{"formula": "Pnma SrTa2O6(001) on Fm-3m CaF2(110), fit 2", "xc": "r2SCAN+rVV10 with HSE06 band edges", "valence band lineup (film measured from the substrate) [eV]": 2.11, "conduction band lineup (film measured from the substrate) [eV]": -2.58}
{"formula": "AlAs (110) [F-43m]/GaN (11-20) [P63mc] heterostructure", "xc": "r2SCAN+rVV10 with HSE06 band edges", "valence band lineup (film measured from the substrate) [eV]": 1.11, "conduction band lineup (film measured from the substrate) [eV]": -0.107}
{"formula": "InGa3N4 (010) [Cm] [wurtzite (11-20)]/AlN (10-10) [P63mc] heterostructure", "xc": "r2SCAN+rVV10 with HSE06 band edges", "valence band lineup (film measured from the substrate) [eV]": 0.744, "conduction band lineup (film measured from the substrate) [eV]": -2.71}
{"formula": "InGaSb2 (100) [P-4m2] [zincblende (110)]/SiC (110) [F-43m] heterostructure", "xc": "r2SCAN+rVV10 with HSE06 band edges", "valence band lineup (film measured from the substrate) [eV]": 1.50, "conduction band lineup (film measured from the substrate) [eV]": -0.616}
{"formula": "SnTe (110) [Fm-3m]/SnO2 (110) [P42/mnm] heterostructure, fit 2", "xc": "r2SCAN+rVV10 with HSE06 band edges", "valence band lineup (film measured from the substrate) [eV]": 3.46, "conduction band lineup (film measured from the substrate) [eV]": 0.859}
{"formula": "P-4m2 AlInAs2(001) [zincblende (100)] on Fd-3m Si(100)", "xc": "r2SCAN+rVV10 with HSE06 band edges", "valence band lineup (film measured from the substrate) [eV]": -0.555, "conduction band lineup (film measured from the substrate) [eV]": -0.273}
{"formula": "Si (100) [Fd-3m]/BaO (100) [Fm-3m] heterostructure", "xc": "r2SCAN+rVV10 with HSE06 band edges", "valence band lineup (film measured from the substrate) [eV]": 2.41, "conduction band lineup (film measured from the substrate) [eV]": 0.294}
{"formula": "SnF3 (111) [Fm-3m]/Ba2TiO4 (010) [P21/c] heterostructure", "xc": "r2SCAN+rVV10 with HSE06 band edges", "valence band lineup (film measured from the substrate) [eV]": -0.545, "conduction band lineup (film measured from the substrate) [eV]": -2.34}